First-principles data

CoPtNi (Imm2), (010) surface, 7.2 Å film by EAM (force field) -> surface energy 2.40 J/m2
PdNiSi2 (P2_1/m), (110)-oriented surface, film thickness 8.6 Å by DFT (PBEsol) -> surface energy 1.80 J/m2
PbF2 (lead fluoride) (P2_12_12_1), (001)-oriented surface, film thickness 16.1 Å by DFT (PBEsol) -> surface energy 0.32 J/m2
PtNiSi2 (Pmc21), (010) surface, 17.3 Å film by DFT (PBE) (remark: doubtful: it includes the strain energy of another functional's geometry) -> surface energy 1.97 J/m2
RhCo (P-6m2), (11-20)-oriented surface, film thickness 6.6 Å by DFT (PBE) -> surface energy 2.31 J/m2
WMoO4 (Cmmm), (010)-oriented surface, film thickness 3.5 Å by PET-OMAD-S (machine-learned potential) -> surface energy 1.42 J/m2
CSi3 (P3m1), (11-20)-oriented surface, film thickness 5.1 Å by DFT (PBEsol) -> surface energy 0.99 J/m2
CoFe (R-3m), (11-20)-oriented surface, film thickness 7.4 Å by EAM (force field) -> surface energy 2.01 J/m2
CsCl-type PdAl, (110)-oriented surface, film thickness 12.9 Å by SevenNet-0 (machine-learned potential) -> surface energy 0.98 J/m2
Ta2AsP (Imm2), (010)-oriented surface, film thickness 8.5 Å by DFT (PBE) -> surface energy 2.57 J/m2
ScInO3 (R3c), (11-20)-oriented surface, film thickness 8.1 Å by DFT (PBEsol) -> surface energy 1.41 J/m2
L10 NiPt, (110)-oriented surface, film thickness 5.8 Å by LDA (VWN) (remark: doubtful: it includes the strain energy of another functional's geometry) -> surface energy 2.65 J/m2
La2Ni2In (P4/mbm), (101) surface, 6.9 Å film by r2SCAN meta-GGA (remark: doubtful: it includes the strain energy of another functional's geometry) -> surface energy 1.10 J/m2
Ga3SbS4 (I4/mmm), (100)-oriented surface, film thickness 13.7 Å by DFT-LDA (remark: doubtful: it includes the strain energy of another functional's geometry) -> surface energy 0.32 J/m2
TaW (Cmmm), (010) surface, 9.2 Å film by PET-OMAD-S (machine-learned potential) -> surface energy 2.97 J/m2
chalcopyrite CuAlSe2 (I-42d), (110) surface, 3.9 Å film by PBE+D3(BJ) (remark: doubtful: it includes the strain energy of another functional's geometry) -> surface energy 0.54 J/m2
η-Hf3N2 (R-3m), (11-20) surface, 11.2 Å film by SevenNet-l3i5 (machine-learned potential) -> surface energy 1.61 J/m2
InGaN2 (Cm), (010)-oriented surface, film thickness 6.8 Å by DFT (PBE) -> surface energy 1.29 J/m2
AgCuAl2 (P4mm), (110) surface, 7.9 Å film by DFT-LDA (remark: doubtful: it includes the strain energy of another functional's geometry) -> surface energy 1.29 J/m2
WP (tungsten phosphide) (P-6m2), (11-20)-oriented surface, film thickness 6.4 Å by PW91 (remark: doubtful: it includes the strain energy of another functional's geometry) -> surface energy 2.22 J/m2
W2GeSi3 (Amm2), (010)-oriented surface, film thickness 9.1 Å by PET-OMat-S (machine-learned potential) -> surface energy 1.85 J/m2
MgCdS2 (P4/mmm), (110)-oriented surface, film thickness 15.9 Å by SevenNet-l3i5 (machine-learned potential) -> surface energy 0.25 J/m2
monoclinic GaAlO3, (001)-oriented surface, film thickness 22.4 Å by MACE-MPA-0 (machine-learned potential) -> surface energy 1.87 J/m2
RuNi2Al3 (Cmmm), (100)-oriented surface, film thickness 8.1 Å by r2SCAN meta-GGA -> surface energy 2.11 J/m2
antifluorite Li2S (Fm-3m), (111) surface, 13.2 Å film by PW91 (remark: doubtful: it includes the strain energy of another functional's geometry) -> surface energy 0.34 J/m2
Hg2SSe (P6_3mc), (10-10)-oriented surface, film thickness 3.8 Å by PET-MAD-S 1.6 (machine-learned potential) -> surface energy 0.18 J/m2
CuAuSn (I4/mmm), (001)-oriented surface, film thickness 19.2 Å by DFT (PBE) -> surface energy 0.61 J/m2
MoO2 (molybdenum dioxide) (Fd-3m), (001)-oriented surface, film thickness 6.1 Å by r2SCAN+rVV10 (remark: doubtful: it includes the strain energy of another functional's geometry) -> surface energy 0.50 J/m2
LaPtIn (P-62m), (10-10)-oriented surface, film thickness 6.6 Å by DFT (PBEsol) -> surface energy 1.22 J/m2
ε-Cu3Sn (Pmmn), (100)-oriented surface, film thickness 4.2 Å by PET-OMat-S (machine-learned potential) -> surface energy 0.97 J/m2
Ti2NbN3 (I4/mmm), (001)-oriented surface, film thickness 19.2 Å by DFT (PBE) (remark: doubtful: it includes the strain energy of another functional's geometry) -> surface energy 1.20 J/m2
L12 Ni3Fe, (111)-oriented surface, film thickness 8.0 Å by DFT-LDA -> surface energy 2.58 J/m2